MoO$_2$(acac)2* → MoO(acac)2* + O* step on the (321) facet of Mo with a preadsorbed H layer of 7.8 per nm², 1.67 nm² cell, acac: acetylacetonate; harmonic transition-state theory on r²SCAN+rVV10//rev-vdW-DF2 (remark: the same calculation in rev-vdW-DF2 missed its lab check on clean surfaces' barriers; the barrier may be far too high, as the path may not begin at the reactant's lowest pose; no saddle was found on the path; may be too fast, as any rise to the separated fragments isn't counted); log10 of the forward rate constant in s⁻¹ (200 °C): 1.7; log10 of the forward rate constant in s⁻¹ (300 °C): 3.8; log10 of the forward rate constant in s⁻¹ (400 °C): 5.3; log10 of the reaction probability per collision from the gas (300 °C, if the layer doesn't block it): 0.0
AlN(0001), with three F for every four top Al atoms, F atom (bonded to H, and to Al of the surface) of intact adsorbed HF, coverage 1.00 per nm²; r²SCAN ΔSCF on r²SCAN+rVV10 geometries (remark: not checked against measurements; the slab has an unscreened polarization field; partly dissociated, with a bond stretched by over 18%; a bond of the surface opens); core-level F 1s binding-energy shift (relative to F bonded to H in gaseous HF): -1.31 eV; initial-state part of the F 1s shift (relative to F bonded to H in gaseous HF): 1.54 eV; final-state (screening) part of the F 1s shift (relative to F bonded to H in gaseous HF): -2.85 eV